KNa4Cl5 (I4/mmm)
functional: r2SCAN+rVV10
net magnetic moment: 0.0 μB/atom

Y3Pt2Ge5 (#63)
functional: DFT (r2SCAN)
net magnetic moment: 0.0 μB/atom

V2WGaB5 (#187)
functional: DFT-PBE
net magnetic moment: 0.0 μB/atom

ThUCl8 (#82)
functional: r2SCAN+U
remark: the magnetic order is undecided
net magnetic moment: 0.2 μB/atom

LiLaSnP2 (#62)
functional: DFT (r2SCAN)
net magnetic moment: 0.0 μB/atom

Ba2FeMoO6 (R-3m)
functional: DFT (r2SCAN)
net magnetic moment: 0.4 μB/atom
experimental value: Ba2FeMoO6 (double perovskite, Fm-3m): saturation moment per atom 0.3 μB (polycrystal, high-field value, low temperature, SQUID magnetometry)

ScMnCo4 (#216)
functional: DFT (r2SCAN)
net magnetic moment: 1.7 μB/atom

Li2AgGe (R-3m)
functional: DFT (r2SCAN)
net magnetic moment: 0.0 μB/atom

Mn3In2O8 (#12)
functional: r2SCAN+U
net magnetic moment: 0.0 μB/atom

iron(I) hydride (#225)
functional: DFT (r2SCAN)
net magnetic moment: 1.3 μB/atom
experimental value: FeH (ε' (double hcp), P63/mmc): saturation moment per atom 1.1 μB (0 K, approximate, x about 1)

NdCuGa3 (#107)
functional: DFT-PBEsol
remark: 4f moments left out
net magnetic moment: 0.0 μB/atom

diphosphorus tetroxide (#15)
functional: r2SCAN+rVV10
net magnetic moment: 0.0 μB/atom

W2NiBe2Si (#63)
functional: DFT (r2SCAN)
net magnetic moment: 0.0 μB/atom

Na2CuSb (#216)
functional: hybrid DFT (HSE06)
net magnetic moment: 0.0 μB/atom

Mg2SbH (R-3m)
functional: DFT (r2SCAN)
net magnetic moment: 0.0 μB/atom

K4Ti3O8 (R-3m)
functional: DFT (r2SCAN)
net magnetic moment: 0.0 μB/atom

Li6LaSb3 (R-3m)
functional: r2SCAN+rVV10
net magnetic moment: 0.0 μB/atom

K4Pt3Sb2 (#164)
functional: r2SCAN+rVV10
net magnetic moment: 0.0 μB/atom

LiCaC2N (#8)
functional: r2SCAN+rVV10
net magnetic moment: 0.0 μB/atom

Cs4PtCO3 (#187)
functional: r2SCAN+rVV10
net magnetic moment: 0.0 μB/atom

BaPb3Br4F4 (P4mm)
functional: r2SCAN+rVV10
net magnetic moment: 0.0 μB/atom

Ca8GeC (#225)
functional: DFT-PBE
net magnetic moment: 0.3 μB/atom

Zr5SnSb3 (#63)
functional: DFT (r2SCAN)
net magnetic moment: 0.0 μB/atom

Mg3B2 (#194)
functional: DFT (r2SCAN)
net magnetic moment: 0.0 μB/atom

NbMn2Co4Si (P4/mmm)
functional: DFT (r2SCAN)
net magnetic moment: 1.4 μB/atom

NaTl2InF6 (#225)
functional: r2SCAN+rVV10
net magnetic moment: 0.0 μB/atom

PbMgGe2O6 (#147)
functional: r2SCAN+rVV10
net magnetic moment: 0.0 μB/atom

CsTaSe3 (#186)
functional: DFT (r2SCAN)
net magnetic moment: 0.0 μB/atom

MgRh3B (#221)
functional: DFT (r2SCAN)
net magnetic moment: 0.0 μB/atom

Y3Co8 (#229)
functional: DFT (r2SCAN)
net magnetic moment: 1.1 μB/atom

HgPtF6 (R-3)
functional: DFT (r2SCAN)
net magnetic moment: 0.0 μB/atom

CoRuF8 (P-1)
functional: DFT (r2SCAN)
remark: the magnetic order is undecided
net magnetic moment: 0.0 μB/atom